Simulation summary

Crystal & System & Theory & Length of the new zinc–oxygen bond in the reaction product [Å] \\
\hline
hydroxylated MgO(111), with 13.1 bridging OH per nm² & reaction O-H* + ZnEt2 → O-ZnEt* + C2H6 (first ligand exchange), 0.91 nm² cell & r2SCAN+rVV10 & 1.82 \\